Computed values

* Nb-Pd-Cu compound Nb₃PdCu (I4mm): DFT (r2SCAN) lightness (L*) 81, CIELAB a* -1, b* 0.00, C* 1
* Dy2GeTaN5 (Cmc21): DFT (r2SCAN) heat of formation -1.34 eV atom⁻¹